According to r2SCANh, monoclinic Ca2ZnMn2C5N10 [C2/m] has a formation energy of -0.56 eV atom⁻¹.